Relaxed structures from a DFT study of the reaction NiCp(NO)* → Ni(NO)* + (Cp)* on Ni-terminated δ-Ni2Si(100) (axes b < a < c) precovered with 5.7 CH3 per nm²

They can include metastable forms and reference structures, such as a clean host or a free molecule. Learned potentials proposed many of the starting structures, and made any amorphous part.

A slab (C6H18Ni48Si24), relaxed in rev-vdW-DF2 with the first 32 atoms held:
96
Lattice="10.2355 0 0 -0.551 10.2207 0 0 0 25" pbc="T T F"
Ni 0.311 1.679 6
Ni 7.85 4.234 6
Ni 5.154 6.789 6
Ni 2.457 9.344 6
Ni 4.737 0.949 6.646
Ni 2.041 3.504 6.646
Ni 9.58 6.059 6.646
Ni 6.883 8.614 6.646
Si 9.008 0.055 6.872
Si 6.311 2.61 6.872
Si 3.615 5.165 6.872
Si 0.918 7.72 6.872
Si 2.542 1.332 7.232
Si -0.155 3.887 7.232
Si 7.384 6.443 7.232
Si 4.687 8.998 7.232
Ni 8.507 2.226 7.459
Ni 5.81 4.782 7.459
Ni 3.114 7.337 7.459
Ni 0.417 9.892 7.459
Ni 6.777 0.401 8.104
Ni 4.081 2.956 8.104
Ni 1.384 5.511 8.104
Ni 8.923 8.067 8.104
Ni 0.762 2.154 8.508
Ni 8.3 4.709 8.508
Ni 5.604 7.264 8.508
Ni 2.907 9.819 8.508
Ni 9.268 0.329 9.154
Ni 6.571 2.884 9.154
Ni 3.874 5.439 9.154
Ni 1.178 7.994 9.154
Si 4.991 1.209 9.285
Si 2.291 3.776 9.309
Si 9.827 6.327 9.295
Si 7.136 8.869 9.297
Si 8.744 2.491 9.778
Si 6.046 5.041 9.77
Si 3.368 7.594 9.764
Si 0.662 10.149 9.766
Ni 2.787 1.59 9.883
Ni 0.073 4.136 9.905
Ni 4.938 9.25 9.948
Ni 7.628 6.696 9.958
Ni 7.222 0.861 10.547
Ni 4.49 3.424 10.548
Ni 1.786 5.937 10.478
Ni 9.383 8.527 10.553
Ni 0.277 1.655 11.083
Ni 7.82 4.242 11.099
Ni 5.256 6.812 11.092
Ni 2.456 9.405 11.081
Ni 4.77 0.91 11.509
Ni 1.99 3.445 11.531
Ni 9.527 6.066 11.522
Ni 6.903 8.617 11.537
Si 8.984 0.028 12.008
Si 6.259 2.568 12.003
Si 3.525 5.077 12.074
Ni 3.095 7.285 12.112
Si 0.884 7.669 12.061
Si 2.549 1.293 12.174
Si -0.205 3.888 12.211
Si 4.701 8.963 12.322
Ni 5.706 4.699 12.439
Si 7.359 6.427 12.355
Ni 8.475 2.217 12.513
Ni 0.408 9.887 12.509
Ni 1.342 5.485 12.797
Ni 6.856 0.469 12.991
Ni 4.004 2.819 12.97
Ni 9.009 8.153 12.993
C 7.784 6.653 14.248
C 4.887 9.194 14.24
H 8.538 2.403 14.422
C 5.344 4.629 14.406
H 0.44 10.129 14.407
C 7.763 1.585 14.469
C -0.218 9.217 14.467
H 2.902 0.892 14.642
C 3.361 1.891 14.606
H 8.117 5.662 14.587
H 8.601 7.342 14.601
H 3.914 9.495 14.65
H 5.627 9.942 14.637
H 5.123 5.676 14.657
H 5.193 8.227 14.665
H 4.533 4.029 14.842
H 6.884 6.962 14.795
H 6.293 4.306 14.857
H 6.907 2.036 14.993
H 0.364 8.463 15.016
H 8.225 0.807 15.095
H 2.672 2.6 15.09
H 9.157 9.551 15.066
H 4.316 1.828 15.154
